Calculations on gaseous Hf(NMe2)3(NSi2H6)⁻ (doublet, anion of: tris(dimethylamido)(disilylamido)hafnium) with ωB97X-D3(BJ) (remark: the ion is at best metastable) yield a q_Hirshfeld(Hf) of 0.55 e, a minimum Hirshfeld charge of any NMe2 ligand of -0.37 e, a most positive Hirshfeld fragment charge of a dimethylamido (NMe2) ligand of -0.31 e, a Hirshfeld charge on the disilylamido ligand of -0.56 e, a Hirshfeld spin on Hf of 0.71 and a lowest Hirshfeld spin population of any NMe2 ligand of 0.06.
With ωB97X-D3(BJ), we obtain for gaseous Hf(NiPr2)(OMe)3⁺ (doublet, cation of: (diisopropylamido)trimethoxohafnium) a q_Hirshfeld(Hf) of 0.87 e, a HPA charge on N(iPr)₂ of 0.53 e, a Hirshfeld charge per OMe ligand of -0.13 e, a Hirshfeld spin on Hf of 0.02, a Hirshfeld spin density on the diisopropylamido (NiPr2) ligand of 0.96 and a spin population on each methoxido ligand from Hirshfeld analysis of 0.